{"formula": "NbFePd6", "sg": "P4/mmm", "xc": "DFT (r2SCAN)", "nearest-neighbour bond length d(Nb–Pd) [Å]": 2.75, "closest Pd–Pd contact distance [Å]": 2.75, "nearest-neighbour bond length d(Fe–Pd) [Å]": 2.76}
{"formula": "AgMgO₆Pt₂", "sg": "Cmmm", "xc": "DFT (r2SCAN)", "nearest-neighbour bond length d(Pt–O) [Å]": 2.01, "nearest-neighbour bond length d(Ag–O) [Å]": 2.06, "nearest-neighbour bond length d(Mg–O) [Å]": 2.20}
{"formula": "C₄H₁₀Cl₂CuN₂O₄", "sg": "C2/c", "xc": "r²SCAN+rVV10", "nearest-neighbour bond length d(H–O) [Å]": 0.99, "nearest-neighbour bond length d(N–H) [Å]": 1.03, "nearest-neighbour bond length d(H–C) [Å]": 1.09, "nearest-neighbour bond length d(C–O) [Å]": 1.25, "nearest-neighbour bond length d(Cu–O) [Å]": 1.95, "nearest-neighbour bond length d(H–Cl) [Å]": 2.13}
{"formula": "PdCuAuGa", "sg": "Pmmm", "xc": "DFT (r2SCAN)", "nearest-neighbour bond length d(Cu–Au) [Å]": 2.67, "nearest-neighbour bond length d(Pd–Ga) [Å]": 2.67}